Computed values

Q: What does AM05 give for Nb2CN (P4/nmm) (uniaxial [001] strain of +4.5%, laterally clamped)?
A: The average DOS within approximately ±0.2 eV of the Fermi level is 0.484 states/eV per atom.

Q: What does PBEsol give for Sc4YN5 (R-3m) ((0001)-plane biaxial strain: -1.5%)?
A: The unit-cell parameter a is 3.171 angstrom, the c-axis lattice parameter is 39.70 angstrom, the density ρ is 4.882 g/cm³, the nearest-neighbor distance averaged over all atoms is 2.249 angstrom, the distance from nitrogen to the closest atom in its first coordination shell is 2.239 angstrom and the longest N bond length in the first coordination shell is 2.341 angstrom.

Q: What does HSE06@PBE give for a 2D slab of GaIn3Se3S (isotropic in-plane strain of -1.5%)?
A: The computed energy band gap is 2.69 eV.

Task: estimate the PBE result for fcc Fe (remark: not the ground state).
Answer: compression modulus 215 GPa
Experimentally, Fe (Fm-3m) has a bulk modulus of 127 GPa (fcc, zero-pressure value from linear pressure fit, synchrotron X-ray diffraction).

Q: What does PBEsol give for WZ GaAs (at a pressure of 2 GPa)?
A: The hole effective mass (harmonic mean over directions) is 0.107 m_e.
Experimentally, GaAs (zincblende, F-43m) at ambient pressure has a hole mass of 0.45 m_e.

Task: estimate the BLYP result for Ta2O5 (Pmmn).
Answer: E − E(Cm) -81.75 meV/atom

Task: estimate the LDA result for Ge3Si (P3m1) (+1.5% biaxial strain in the (0001) plane, other dimensions held).
Answer: E(ε) − E(0) 6.002 meV/atom and mean in-plane stress σ∥ (positive = tensile) 2.915 GPa

Q: What does AM05 give for ZrHfY2O7 (Cm) (remark: doubtful: it includes the strain energy of another functional's geometry)?
A: The formation energy is -3.55 eV atom⁻¹.